First-principles data

Task: estimate the r2SCAN+rVV10 result for FeCo4Pd3Pt3Cu (#6) (remark: doubtful: it includes the strain energy of another functional's geometry).
Answer: energy of mixing from FeCo4Pt6Cu and FeCo4Pd6Cu in the Pmm2 structure -9.563 meV/atom